Simulation summary

- antiperovskite Sc3SnC, relaxed using the r2SCAN functional: r2SCAN + Boltzmann transport with a constant relaxation time (remark: this method missed its lab check on Hall coefficients for a constant mean free path) ordinary weak-field Hall coefficient at 295 K (negative if electron-like) -4.13 ×10⁻¹⁰ m³/C
- Mg2Ir5ZnB2 (P4/mbm), r2SCAN structure: LAK + Boltzmann transport with a constant relaxation time (remark: the same calculation in r2SCAN missed its lab check on Hall coefficients for a constant mean free path; a component's sign depends on the scattering that is assumed; so anisotropic that a polycrystal's value can lie far from the mean) ordinary weak-field Hall coefficient at 295 K (negative if electron-like) (field along a) 1.31 ×10⁻¹⁰ m³/C, ordinary weak-field Hall coefficient at 295 K (negative if electron-like) (field along c) 0.811 ×10⁻¹⁰ m³/C, ordinary weak-field Hall coefficient at 295 K (negative if electron-like) (averaged over directions) 1.15 ×10⁻¹⁰ m³/C
- La7Ni3 (P63mc), r2SCAN structure: r2SCAN + Boltzmann transport with a constant relaxation time (remark: this method missed its lab check on Hall coefficients for a constant mean free path) ordinary weak-field Hall coefficient at 295 K (negative if electron-like) (field along a) 3.56 ×10⁻¹⁰ m³/C, ordinary weak-field Hall coefficient at 295 K (negative if electron-like) (field along c) -9.95 ×10⁻¹⁰ m³/C, ordinary weak-field Hall coefficient at 295 K (negative if electron-like) (averaged over directions) -0.941 ×10⁻¹⁰ m³/C
- tetragonal CuAuSn (I4/mmm): r2SCAN + Boltzmann transport with electron-phonon scattering (remark: this method missed its lab check on Hall coefficients for a constant mean free path) ordinary weak-field Hall coefficient at 295 K (negative if electron-like) (field along a) -1.41 ×10⁻¹⁰ m³/C, ordinary weak-field Hall coefficient at 295 K (negative if electron-like) (field along c) -0.845 ×10⁻¹⁰ m³/C, ordinary weak-field Hall coefficient at 295 K (negative if electron-like) (averaged over directions) -1.22 ×10⁻¹⁰ m³/C, phonon-limited Hall mobility at 295 K (from the means over directions) 11 cm²/(V s)
- ReAl12 (Im-3), r2SCAN structure: HSE06 + Boltzmann transport with a constant mean free path (remark: the same calculation in r2SCAN missed its lab check) ordinary weak-field Hall coefficient at 295 K (negative if electron-like) 9.69 ×10⁻¹⁰ m³/C
- orthorhombic ScPdZn (Cmcm), r2SCAN cell and atomic positions, with b > c > a: r2SCAN+SOC + Boltzmann transport with a constant mean free path (remark: the same calculation in r2SCAN missed its lab check; the mean Hall coefficient's sign depends on the scattering that is assumed) ordinary weak-field Hall coefficient at 295 K (negative if electron-like) (field along a) 0.118 ×10⁻¹⁰ m³/C, ordinary weak-field Hall coefficient at 295 K (negative if electron-like) (field along b) 0.156 ×10⁻¹⁰ m³/C, ordinary weak-field Hall coefficient at 295 K (negative if electron-like) (field along c) -0.049 ×10⁻¹⁰ m³/C, ordinary weak-field Hall coefficient at 295 K (negative if electron-like) (averaged over directions) 0.075 ×10⁻¹⁰ m³/C
- hexagonal LuIr3B2 (P6/mmm), relaxed using the r2SCAN functional: HSE06 + Boltzmann transport with a constant relaxation time (remark: the same calculation in r2SCAN missed its lab check on Hall coefficients for a constant mean free path; the mean Hall coefficient's sign depends on the scattering that is assumed; so anisotropic that a polycrystal's value can lie far from the mean) ordinary weak-field Hall coefficient at 295 K (negative if electron-like) (field along a) 4.66 ×10⁻¹⁰ m³/C, ordinary weak-field Hall coefficient at 295 K (negative if electron-like) (field along c) -0.823 ×10⁻¹⁰ m³/C, ordinary weak-field Hall coefficient at 295 K (negative if electron-like) (averaged over directions) 2.83 ×10⁻¹⁰ m³/C
- rhombohedral Ni3AuSi6 (R-3m), relaxed using the r2SCAN functional: PBEsol + Boltzmann transport with a constant mean free path (remark: the same calculation in r2SCAN missed its lab check; so anisotropic that a polycrystal's value can lie far from the mean) ordinary weak-field Hall coefficient at 295 K (negative if electron-like) (field along a) 1.10 ×10⁻¹⁰ m³/C, ordinary weak-field Hall coefficient at 295 K (negative if electron-like) (field along c) 1.99 ×10⁻¹⁰ m³/C, ordinary weak-field Hall coefficient at 295 K (negative if electron-like) (averaged over directions) 1.40 ×10⁻¹⁰ m³/C